Computed values

According to DFT-PBEsol, Ge₃Si₄C₃ (Cm) has an energy of formation of 0.23 eV/atom.
At the r2SCAN+SOC level, Y₂Pd₅SiGe (P4mm) shows an energy of formation of -0.93 eV/atom.
According to r2SCAN+SOC, Au₆Ag₂In (C2/m) (remark: doubtful: it includes the strain energy of another functional's geometry) has an energy of formation of -0.09 eV/atom.
According to PET-OMAD-S (machine-learned potential), YLu₂Sc₃Pd₆ (Immm) has an energy of formation of -0.88 eV/atom.
At the TM level, a 2D slab of α-RuI₃ (R3̄) (number of layers: 1) (remark: doubtful: it includes the strain energy of another functional's geometry) shows an energy of formation of -0.29 eV/atom.
At the DFT (LDA) level, Mn₂Fe₂Co₃Ni₉ (Pmm2) (remark: doubtful: it includes the strain energy of another functional's geometry) shows an energy of formation of 0.04 eV/atom.
At the DFT-HSE06 level, Cs₂ThH₂S₄ (P1̄) shows an energy of formation of -1.32 eV/atom.
According to PET-OMat-S (machine-learned potential), PdNi₂Ge₂ (Pm) has an energy of formation of -0.32 eV/atom.
At the PET-MAD-S 1.6 (machine-learned potential) level, LaTlSeTe (R3m) shows an energy of formation of -1.52 eV/atom.
At the DFT (LDA) level, PdPt₃Si₄ (Pm) (remark: doubtful: it includes the strain energy of another functional's geometry) shows an energy of formation of -0.70 eV/atom.
According to r2SCAN+D3(BJ), ordered GaTe₀.₅Se₀.₅ (Pnma) has an energy of formation of -0.53 eV/atom.
According to BEEF-vdW, Sc₂Co₃Au₄ (Fmmm) (remark: doubtful: it includes the strain energy of another functional's geometry) has an energy of formation of -0.35 eV/atom.
At the DFT-PBEsol level, K₄H₄SeS₃ (P1) shows an energy of formation of -0.72 eV/atom.
According to BEEF-vdW, Rh₄Pt₅Zn (P4/mmm) (remark: doubtful: it includes the strain energy of another functional's geometry) has an energy of formation of -0.07 eV/atom.
At the DFT-HSE06 level, Sn₄PtS₃Se₇ (Cm) (remark: doubtful: it includes the strain energy of another functional's geometry) shows an energy of formation of -0.41 eV/atom.
At the PET-OMat-S (machine-learned potential) level, V₄Co₅ (I4/mmm) shows an energy of formation of -0.14 eV/atom.
At the PET-OMAD-S (machine-learned potential) level, MgAg₅Ga₆ (C2/m) shows an energy of formation of -0.06 eV/atom.
At the SCAN+rVV10 level, ordered Sr₁.₅Ca₁.₅Ga₂P₄ (C2) (remark: doubtful: it includes the strain energy of another functional's geometry) shows an energy of formation of -1.00 eV/atom.
According to PET-OMat-S+D3(BJ) (machine-learned potential), BiSbSSe2 (Pm) has an energy of formation of -0.35 eV/atom.
At the DFT-r2SCAN level, ordered Ba₀.₂₅Sr₀.₇₅Se₀.₂₅Te₀.₇₅ (Amm2) shows an energy of formation of -2.12 eV/atom.
According to DFT-PBEsol, Mg₆Cd₂Zn₄Te₉S₃ (Pm) has an energy of formation of -0.64 eV/atom.
At the r2SCAN+SOC level, Mg₃AuZn₈ (R3m) shows an energy of formation of -0.15 eV/atom.
According to DFT-PBEsol, ZrTaNi4Si4 (Cmmm) has an energy of formation of -0.73 eV/atom.
According to WC, trigonal Rb₂GeF₆ (remark: doubtful: it includes the strain energy of another functional's geometry) has an energy of formation of -2.75 eV/atom.